First-principles data

Crystal; System; Theory; Remark; Result
the reaction Ru(chd)(CO)3* → Ru(chd)(CO)2* + CO* on Ru(0001) precovered with 5.0 O per nm²; 1.59 nm² cell, chd: 1,3-cyclohexadiene; harmonic transition-state theory on r2SCAN+rVV10//rev-vdW-DF2; "the same calculation in rev-vdW-DF2 missed its lab check on clean surfaces' barriers; may be too fast, as any rise to the separated fragments isn't counted"; "log10 of the forward rate constant in s⁻¹ (200 °C) 10.0; log10 of the forward rate constant in s⁻¹ (300 °C) 10.6; log10 of the forward rate constant in s⁻¹ (400 °C) 11.0; log10 of the reaction probability per collision from the gas (300 °C, if the layer doesn't block it) 0.0"
the reaction Mo(CH3C(CH2)(CH3)N)((CH3)3CN)(N(CH3)2)2* → Mo((CH3)3CN)(N(CH3)2)2* + CH3C(CH2)(CH3)N* on Mo(110); -; harmonic transition-state theory on r2SCAN+rVV10//rev-vdW-DF2; "the same calculation in rev-vdW-DF2 missed its lab check on barriers; only an estimate, as no saddle converged"; "log10 of the forward rate constant in s⁻¹ (200 °C) 4.2; log10 of the forward rate constant in s⁻¹ (300 °C) 5.9; log10 of the forward rate constant in s⁻¹ (400 °C) 7.2; log10 of the backward rate constant in s⁻¹ (300 °C, per site at unit coverages) -9.0"